formula; space group; theory; mean distance from the Sb site to its 3 nearest neighbours [Å]
V2SbAsS6; Cm, no. 8; PBE+D3(BJ); 2.430
SbBN2; C2/m, no. 12; rev-vdW-DF2; 2.074
LiSbSe2; Cm, no. 8; GGA-PBE; 2.728
ordered Si0.5Ge2.5Sb4; Pm, no. 6; GGA-PBEsol; 2.709
B6N5Sb; Cm, no. 8; PBE+D3(BJ); 2.449
ordered Si2.5Ge0.5Sb4; Pm, no. 6; GGA-PBEsol; 2.649
Si2GeSb4; P21/m, no. 11; GGA-PBE; 2.710